Simulation summary

calcium iridium silicide (CaIrSi₃) in #107 | G0W0@r2SCAN | G0W0 quasiparticle lifetime of electrons 2 eV above the Fermi level: 12.3 fs | single-shot GW inelastic MFP of excited electrons at 2 eV: 9.4 nm | single-shot GW inelastic MFP of excited electrons at 5 eV: 1.4 nm | G0W0 quasiparticle lifetime of holes 2 eV below the Fermi level: 7.3 fs | G0W0 hole inelastic mean free path at 2 eV: 2.9 nm
Ru-Rh compound Ru₃Rh in #194 | G0W0@r2SCAN | G0W0 quasiparticle lifetime of electrons 2 eV above the Fermi level: 4.5 fs | single-shot GW inelastic MFP of excited electrons at 2 eV: 3.17 nm | single-shot GW inelastic MFP of excited electrons at 5 eV: 2.0 nm | G0W0 quasiparticle lifetime of holes 2 eV below the Fermi level: 6.9 fs | G0W0 hole inelastic mean free path at 2 eV: 2.4 nm
LiSc2Os in Fm-3m | G0W0@r2SCAN | G0W0 quasiparticle lifetime of electrons 2 eV above the Fermi level: 7.6 fs | single-shot GW inelastic MFP of excited electrons at 2 eV: 1.9 nm | single-shot GW inelastic MFP of excited electrons at 5 eV: 0.4 nm | G0W0 quasiparticle lifetime of holes 2 eV below the Fermi level: 4.2 fs | G0W0 hole inelastic mean free path at 2 eV: 0.9 nm
1T-palladium ditelluride | G0W0@r2SCAN | G0W0 quasiparticle lifetime of electrons 2 eV above the Fermi level: 4.1 fs | single-shot GW inelastic MFP of excited electrons at 2 eV: 2.7 nm | single-shot GW inelastic MFP of excited electrons at 5 eV: 2.5 nm | G0W0 quasiparticle lifetime of holes 2 eV below the Fermi level: 8.6 fs | G0W0 hole inelastic mean free path at 2 eV: 5.7 nm
Ti2AlN in P63/mmc | G0W0@r2SCAN | G0W0 quasiparticle lifetime of electrons 2 eV above the Fermi level: 5.3 fs | single-shot GW inelastic MFP of excited electrons at 2 eV: 1.41 nm | single-shot GW inelastic MFP of excited electrons at 5 eV: 0.5 nm | G0W0 quasiparticle lifetime of holes 2 eV below the Fermi level: 5.3 fs | G0W0 hole inelastic mean free path at 2 eV: 1.8 nm
SrPdP in P63/mmc | G0W0@r2SCAN | G0W0 quasiparticle lifetime of electrons 2 eV above the Fermi level: 13.6 fs | single-shot GW inelastic MFP of excited electrons at 2 eV: 5.9 nm | single-shot GW inelastic MFP of excited electrons at 5 eV: 1.6 nm | G0W0 quasiparticle lifetime of holes 2 eV below the Fermi level: 4.7 fs | G0W0 hole inelastic mean free path at 2 eV: 2.2 nm
scandium zirconium nitride (ScZrN₂) in #123 | G0W0@r2SCAN | G0W0 quasiparticle lifetime of electrons 2 eV above the Fermi level: 6.5 fs | single-shot GW inelastic MFP of excited electrons at 2 eV: 5.7 nm | single-shot GW inelastic MFP of excited electrons at 5 eV: 1.3 nm | G0W0 quasiparticle lifetime of holes 2 eV below the Fermi level: 6.6 fs | G0W0 hole inelastic mean free path at 2 eV: 5.0 nm
rhodium indium telluride (Rh₂InTe) in #14 | G0W0@r2SCAN | G0W0 quasiparticle lifetime of electrons 2 eV above the Fermi level: 7.9 fs | single-shot GW inelastic MFP of excited electrons at 2 eV: 3.5 nm | single-shot GW inelastic MFP of excited electrons at 5 eV: 1.3 nm | G0W0 quasiparticle lifetime of holes 2 eV below the Fermi level: 5.0 fs | G0W0 hole inelastic mean free path at 2 eV: 0.6 nm
technetium silicide (Tc₂Si) in #139 | G0W0@r2SCAN | G0W0 quasiparticle lifetime of electrons 2 eV above the Fermi level: 7.8 fs | single-shot GW inelastic MFP of excited electrons at 2 eV: 3.5 nm | single-shot GW inelastic MFP of excited electrons at 5 eV: 1.7 nm | G0W0 quasiparticle lifetime of holes 2 eV below the Fermi level: 10.6 fs | G0W0 hole inelastic mean free path at 2 eV: 2.8 nm
CaTi2O4 in Cmcm, start: r²SCAN | G0W0@r2SCAN | G0W0 quasiparticle lifetime of electrons 2 eV above the Fermi level: 1.5 fs | single-shot GW inelastic MFP of excited electrons at 2 eV: 0.1 nm | G0W0 quasiparticle lifetime of holes 2 eV below the Fermi level: 0.9 fs | G0W0 hole inelastic mean free path at 2 eV: 0.2 nm | single-shot GW inelastic MFP of excited electrons at 5 eV: 0.2 nm
Na4Au3Ga in I4/mcm | G0W0@r2SCAN | G0W0 quasiparticle lifetime of electrons 2 eV above the Fermi level: 4.2 fs | single-shot GW inelastic MFP of excited electrons at 2 eV: 2.9 nm | single-shot GW inelastic MFP of excited electrons at 5 eV: 0.9 nm | G0W0 quasiparticle lifetime of holes 2 eV below the Fermi level: 3.9 fs | G0W0 hole inelastic mean free path at 2 eV: 1.8 nm
Pd-Sn compound Pd₄Sn in #87 | G0W0@r2SCAN | G0W0 quasiparticle lifetime of electrons 2 eV above the Fermi level: 8.9 fs | single-shot GW inelastic MFP of excited electrons at 2 eV: 9.3 nm | single-shot GW inelastic MFP of excited electrons at 5 eV: 2.21 nm | G0W0 quasiparticle lifetime of holes 2 eV below the Fermi level: 3.2 fs | G0W0 hole inelastic mean free path at 2 eV: 0.7 nm